At the HSE06 level, Hf5Sb4 in P63/mcm shows a calculated energy band gap of 0.00 eV.
At the DSH level, LiBaOH in P4/nmm shows a calculated smallest valence-to-conduction band gap at the same k-point of 4.207 eV.
At the BEEF-vdW level, PtPd2Zn6 in #12 (-2.25% biaxial strain in the (001) plane) shows a calculated energy band gap of 0.00 eV.
According to HSE06, Ti2GaC in #160 has a lowest zone-center optical phonon frequency (negative if imaginary) of 118.1 cm⁻¹.
According to mBEEF, Mg2Zr2Mn in I4/mmm (-1% uniaxial strain along [110]) has a DOS within ~0.2 eV of E_F of 0.722 states/eV per atom.
At the r2SCAN-L level, CeCu2Si2 in #139 shows a DOS within ~0.2 eV of E_F of 1.274 states/eV per atom.
At the GGA-PBEsol level, W2Mn4GeSi in #123 shows a lowest zone-center optical phonon frequency (negative if imaginary) of 117.7 cm⁻¹.
According to LAK, LaBiIn2O6 in #187 has a calculated smallest valence-to-conduction band gap at the same k-point of 2.834 eV.
At the vdW-DF-cx level, SrMgAl4 in #191 (on the lattice of SrMgGa4) shows a DOS within ~0.2 eV of E_F of 0.392 states/eV per atom.
At the DD-RSH-CAM level, SnSi5N8 in #6 shows a strong-absorption onset (α = 10 μm⁻¹) of 6.495 eV, a R at 589 nm of 10.27 %, an index of refraction at 589 nm of 1.943, an optical constant k at λ = 589 nm of 0.000, an index of refraction at 193 nm of 2.340 and an optical constant k at λ = 193 nm of 0.137.
According to rev-vdW-DF2, SnTeS4 in #2 (+1% biaxial strain in the (100) plane, other dimensions held) has an electron effective mass of 0.57 m_0.
At the r²SCAN level, Ti3TaC3 in Cmcm (+1.6% biaxial strain in the (010) plane) shows a cell length a of 8.851 angstrom, a lattice parameter b of 8.544 angstrom, a lattice parameter c of 4.396 angstrom, a mass per unit volume of 7.205 g/cm3, a nearest-neighbor distance averaged over all atoms of 2.116 angstrom and a min. Ta–1NN distance of 2.156 angstrom.
According to BLYP, MgHg2Te3 in #164 has a DOS within ~0.2 eV of E_F of 0.602 states/eV per atom.
According to r²SCAN, Sc4Pd4Cu4Ga2AlIn in #121 has an E_form of -0.64 eV per atom.
According to GGA-PBEsol, Sn2Pb6Se6TeS in #44 has a volume of 28.1 Å^3/atom.
According to r2SCAN+D3(BJ), C10H6Ga2F4N4 in #12 (remark: doubtful: it relaxed to a cell whose proportions differ from the given one's by over 8%) has an electron effective mass of 3.12 m_0.
According to AM05, Co3Au7 in #12 has a calculated energy band gap of 0.00 eV.
At the r²SCAN level, C4H7BrINTe2 in #9 (at 9 GPa) shows a volume of 12.1 Å^3/atom.
At the GGA-PBEsol level, HgZn4SSe4 in #119 shows a mass per unit volume of 5.866 g/cm3, a nearest-neighbor distance averaged over all atoms of 2.434 angstrom, a cell length a of 4.004 angstrom, a lattice parameter c of 28.61 angstrom and a ⟨d⟩ from the Hg site to its 4 NNs of 2.634 angstrom.
At the HSE06 level, ScAg5As in P4/mmm shows a bulk modulus B_0 of 78 GPa.
At the r²SCAN level, chalcopyrite magnesium silicon arsenide in #122 (+2.25% shear strain between [100] and [001]) shows a strong-absorption onset (α = 10 μm⁻¹) of 2.599 eV, a R at 589 nm of 31.37 %, an index of refraction at 589 nm of 3.546, an optical constant k at λ = 589 nm of 0.012, an index of refraction at 193 nm of 1.620 and an optical constant k at λ = 193 nm of 2.451.
At the vdW-DF-cx level, CuZn in #59 (remark: doubtful) shows a mean Fermi velocity ⟨v_F⟩ of 11.44 10⁵ m/s.
At the GGA-PBEsol level, copper(II) sulphide in #14 (on the lattice of AuS) shows a DOS within ~0.4 eV of E_F of 0.488 states/eV per atom.
At the rMS-RPBEl level, Pd3Pt2Ni3 in #160 (spins alternating (11-20) planes) (remark: doubtful: it includes the strain energy of another functional's geometry) shows a total energy relative to the FM-initialised calculation of 111.0 meV per Ni atom.